ωB97M-V//r²SCAN+rVV10 gives the reaction [C4H9S]* + Ru(tmm)(CO)3 → [C4H9S]Ru(tmm)(CO)2* + CO (Ru(tmm)(CO)3 = tricarbonyl(trimethylenemethane)ruthenium) at a full inhibitor layer of butanethiol (bound by BuSH → C4H9S* + H*; 0.8 per nm²) on HfO<sub>2</sub> (amorphous, bare surface) (slab cell with a surface area of 1.19 nm²) (remark: not checked against measurements; an unconfirmed saddle; one patch of a glass that a learned potential made) a transition-state level, with the zero of energy at the separated reactants of 0.49 eV and an E<sub>TS</sub> − E<sub>IS</sub>, with the adsorbed state as initial state (IS) of 1.68 eV.

transition-state theory on r²SCAN+rVV10 predicts that the reaction [C4H9S]* + TiCl4 → Cl* + [C4H9S]TiCl3* at a full inhibitor layer of butanethiol (bound by BuSH → C4H9S* + ½ H2; 5.6 per nm²) on pristine (100) surface of TiN (10 Pa gas pressure, 1.78 nm² cell) (remark: not checked against measurements; a higher saddle may lie on the way; from a constrained structure, not a true saddle; the reference layer relaxed to a lower form; the top may be a constrained point on the way into the layer; the top of the way in, as none of the reaction's own was located; with estimated vibrations) has a log10 A (s⁻¹), reaction from the adsorbed state, 250 °C of 11.1 and a lg(k/s⁻¹) for the reaction starting from the adsorbed state, 250 °C of -14.9.